First-principles data

According to r2SCAN+rVV10, Ta₂NiSe₆ (C2/m) (at 1 GPa) has a calculated band gap of 0.0 eV.
At the optB88-vdW level, FeB-type HfSi shows a calculated band gap of 0.0 eV.